Computed values

Crystal, Symmetry, System, Method, Remark, Result
CdSe, "P6₃mc, no. 186", "(101̄0) inversion domain boundary with the IDB* structure, sheared in-plane away from the ideal structure, repeat length 30 Å", HSE06 on r2SCAN geometries, not checked against measurements, calculated band gap without the fault 1.545 eV
Al₃Pt₂, "P3̄m1, no. 164", DFT-r2SCAN optimised crystal structure, r2SCAN + SOC, -, "product ρλ of resistivity and mean free path (constant mean free path, along a) 14.6 ×10⁻¹⁶ Ω m²; product ρλ of resistivity and mean free path (constant mean free path, along c) 31.5 ×10⁻¹⁶ Ω m²; product ρλ of resistivity and mean free path (constant mean free path, from the conductivity's mean over directions) 17.8 ×10⁻¹⁶ Ω m²"
OH* → H* + O* on Al/Rh-terminated RhAl(110), -, -, rev-vdW-DF2, not checked against measurements, reaction energy (each species adsorbed separately) -0.38 eV
an O vacancy near the interface of amorphous HfO2 on amorphous InGa3Zn2O8, -, "0.7 Å into the amorphous InGa3Zn2O8 from interface 2, at a site bonded to 1 Ga + 1 Hf + 1 Zn", HSE06, one site in one model, "net spin moment (charge state +1) 1 μB; shortest distance across the vacancy, Zn-Hf (charge state +1) 3.53 Å; largest Hirshfeld spin of one atom, on Ga (charge state +1) 0.37 μB"